Compound, Space group, Method, Result
KHgSbSe3, P21/m, r2SCAN+rVV10, mean Bader charge (K) 0.82 e; mean Bader charge (Hg) 0.33 e; mean Bader charge (Sb) 1.05 e; mean Bader charge (Se) -0.73 e
Pd2Pt2P, Ccc2, DFT (r2SCAN), nearest neighbours (Pt–P) 2.34 Å; nearest neighbours (Pd–P) 2.36 Å
RhSnF6, P-1, DFT (r2SCAN), volume 13.8 Å³ per atom
C7H6O2S5, P21, r2SCAN+rVV10 shifted to the HSE06 gap, refractive index at long wavelengths 2.03; electronic permittivity 4.11; refractive index at 589 nm 2.15; birefringence at long wavelengths 0.096; birefringence at 589 nm 0.144; Abbe number 7.4
SiAsS3, C2/m, r2SCAN+rVV10, mean electron effective mass 0.83 electron masses
Ba3CaNi, Pm-3m, DFT (r2SCAN), wavelength (dip in reflectance) 470 nm; reflectance (dip in reflectance) 52 %
HfSe5, Cmcm, r2SCAN+rVV10, states at the Fermi level 0.004 per eV per atom
Tl3AsBr6, P21/c, r2SCAN+rVV10, field gradient Vzz (As) -0.69 ×10²¹ V/m²; field gradient's asymmetry (As) 0.48; quadrupole coupling size (As) 5.16 MHz; highest NQR line (As) 2.67 MHz
Cs2Pa3PuO12, R-3m, DFT (r2SCAN), "sizes of spin moments (with spin-orbit coupling, Pu) 1.08 μB"
Ti2Al, P63/mmc, DFT (r2SCAN), shear modulus 75.6 GPa; Young's modulus 188 GPa; Poisson ratio 0.24; density 4.13 g/cm³; hydrostatic bulk modulus 122 GPa; universal anisotropy index 0.17
Rb2Pb3Cl8, C2/m, r2SCAN+rVV10 shifted to the HSE06 gap, refractive index at 589 nm (at 4° from a) 1.82; refractive index at 589 nm (nearly perpendicular to the ab plane) 1.84; refractive index at 589 nm (along b) 1.85
NbOBr2Cl, C2, DFT (r2SCAN), r2SCAN gap without the coupling 2.32 eV